DFT results

At the HSE06 on r²SCAN geometries level, an O atom (bonded to 2 Ga and 1 Zn at 1.83 to 1.95 Å) (the lower in coupling of 2 such) in a-GaZnO (Ga:Zn = 5:1) (non-defective cell, melt-quench realization 8) (remark: such values missed their lab check; a learned potential made the glass) shows a ¹⁷O QCC (C_Q) of 4.65 MHz.
At the PBEsol on HSE06 geometries level, La on Hf's site next to interstitial Cu in monoclinic HfO2 (space group P21/c) (charge +1, spin 1/2, about C1 symmetry, nucleus: La with 7 O at 2.23 to 2.46 Å, part of the defect, 3.07 Å from the atom with the most spin) (remark: hardly checked against measurements for such a metal; the isotropic part lacks core polarization) shows an A_iso(¹³⁹La) of -5.21 MHz and an anisotropic HF constant b of ¹³⁹La (defined by A∥ = a + 2b) of 0.93 MHz.
At the r2SCAN level, a Zn atom (bonded to 4 O at 1.96 to 2.01 Å) in a-InZnO (In:Zn = 1:3) (non-defective cell, melt-quench realization 5) (remark: such values missed their lab check; a learned potential made the glass) shows a QCC C_Q for Zn-67 of 19.9 MHz and a quadrupolar asymmetry parameter η_Q of 0.53.
According to RPBE + harmonic transition-state theory on rescaled r²SCAN geometries and vibrations, interstitial Br (Brᵢ) diffusion in cubic ruthenium aluminide (space group Pm-3m, no. 221) (HBr/H₂ atmosphere at 1 bar per gas, treated as a dilute solid solution with no compound precipitation) (remark: not checked against measurements; the small cell strains the interstitial, raising its energy; the small cell strains the saddle, raising its energy) has a log₁₀ of the permeability Φ (atoms m⁻¹ s⁻¹) at 100 °C of -95.7, a log₁₀ of the permeability Φ (atoms m⁻¹ s⁻¹) at 400 °C of -45.3 and a log₁₀ of the permeability Φ (atoms m⁻¹ s⁻¹) at 800 °C of -21.9.
According to r²SCAN on r²SCAN+rVV10 geometries, a C atom (in C2H6In; bonded to 3 H and In; one of 2 alike) of the adsorbed product of the step O-H* + InMe3 → O-InMe2* + CH4 on (111)-oriented TiN with O on every N site of the next growth layer and H attached to one of every three such O atoms (at a coverage of 1.08/nm²) (remark: an idealized termination; the product may have lower forms; the hole is probably overscreened in this small cell) has a final-state partial charge on C from Bader analysis, including the charge of the core hole of -1.22 e and a gain in QTAIM electron population of the adsorbate due to the core hole (exaggerates the charge transfer) of 0.46.
At the r²SCAN+rVV10 level, a free-standing (001) film of 3 cation layers cut from polar orthorhombic (Pca21) Hf0.5Zr0.5O2 (polar axis c, Hf and Zr in alternate planes, 1×2 cell, with 1 × (O²⁻ added on the positive face and O²⁻ taken off on the negative face) per 53 Å² cell) (remark: not checked against measurements) shows a bulk energy difference ΔE, parent phase minus monoclinic (P21/c) phase of 39.3 meV per cation.
At the HSE06 level, a N–N defect pair (N_O–N_O) in hexagonal lanthanum oxide (charge -1, spin 1/2, on the O site with 6 La at a mean 2.73 Å and the O site with 4 La at a mean 2.39 Å, about Cs symmetry, nucleus: La with 6 O at 2.37 to 2.80 Å and 1 N at 2.74 Å, 2.74 Å from the atom with the most spin) (remark: this charge is never the stable one) shows a site spin magnetisation (Voronoi-cell integration) of -0.005 electrons, a N_p↑ − N_p↓ in the atom's PAW sphere of -0.001 electrons, a d contribution to the site's PAW-sphere spin magnetisation of -0.003 electrons and a f-projected spin magnetization within the atom's PAW sphere of -0.001 electrons.
At the LAK on r²SCAN geometries level, an O atom (neighbours Ga at 1.81 Å (which has 4 O), Zn at 1.88 Å (4 O), In at 2.10 Å (5 O); 3.72 Å from the defect) at an O vacancy with one H 3.6 Å away (charge -1; as H on metal; the missing O was bonded to 2 In and 1 Zn; the metals nearest to the vacant site are Zn at 1.4 Å, Ga at 1.5 Å, In at 2.4 Å, Zn at 2.9 Å and Zn at 3.5 Å) in amorphous InGaZnO₄ quenched at 3 K/ps (remark: such values missed their lab check; a learned potential made the glass; metals trap two of the electrons, and in HSE06 such forms are almost never as stable as charge +1) shows a ¹⁷O QCC (C_Q) of 5.20 MHz and a quadrupolar asymmetry parameter η_Q of 0.39.